crystal & space group & system & functional & remark & result & observed \\
\hline
θ-Al$_{2}$Cu(100) slab & I4/mcm, tetragonal & 15.2 Å film & DFT (PBE) & - & surface energy 1.33 J/m2 & - \\
In3Ga3Se4Te2 & Cm & sheet, 2 layers & PBE+D3(BJ) & - & mean distance to the nearest neighbour 2.568 Å; height between the outermost atoms 13.65 Å; mean spacing of the layers 8.270 Å & - \\
Ce$_{3}$HfO$_{8}$ & Pm$\bar{3}$m, cubic & - & r2SCAN meta-GGA & doubtful: the cell and its end members may not have kept one structure & energy of mixing from CeO2 and HfO2 in the Fm-3m structure 47.58 meV/atom & - \\
rock-salt BaS & Fm-3m & neutral Ba interstitial, 32-atom cell & DFT (PBEsol) & doubtful: the moment doesn't fit the electron count, so bands are partly filled on this k-mesh & net spin moment of the cell 0.750 μB; largest spin moment on one atom 0.035 μB & - \\
InGaAlP$_{3}$ & P3m1, trigonal & neutral P vacancy ($\mathrm{V_{P}}$) (next to 1 Al and 3 Ga), 24-atom cell & DFT (PBEsol) & doubtful: the moment doesn't fit the electron count, so bands are partly filled on this k-mesh & net spin moment of the cell 0.554 μB; largest spin moment on one atom 0.045 μB & - \\
rock salt TiN & Fm$\bar{3}$m, cubic & - & DFT-LDA & - & formation energy -2.27 eV/atom & formation enthalpy = -336.4 kJ/mol (cubic, 298 K) \\
SbOBr$_{3}$ & C2/m, monoclinic & neutral Sb self-interstitial ($\mathrm{Sb_{i}}$), 30-atom cell & r2SCAN+D3(BJ)-ATM & doubtful: the average over energy may be far from the value at the Fermi level itself, and can even change the other way & density of states within about 0.4 eV of the Fermi level 0.204 states/eV per atom & - \\
TaNbRu$_{2}$(110) slab & P4/mmm, tetragonal & 4.3 Å film & DFT (PBE) & doubtful: it includes the strain energy of another functional's geometry & surface energy 2.44 J/m2 & - \\
ZrGeO$_{4}$(001) slab & I4$_{1}$/a, tetragonal & 10.7 Å film & HSE06@PBE & - & electron affinity 3.27 eV & - \\
InAlNSb & P3m1 & - & DFT-LDA & - & density of states within about 0.2 eV of the Fermi level 0.238 states/eV per atom & - \\
AlBAs2 & R3m & (11-20) surface, 13.0 Å film & r2SCAN meta-GGA & - & electron affinity 4.49 eV & - \\
CrCo & - & (110) slab, about 9 Å thick ({100} on the underlying cubic axes), with W for the outermost Cr & DFT-LDA & - & work function 4.91 eV & - \\